Computed values

We ran r2SCAN meta-GGA on TiNb2SiC4 [P3m1, no. 156] and found that its D(E) averaged from about 0.4 eV below to about 0.4 eV above EF is 0.414 states/eV per atom.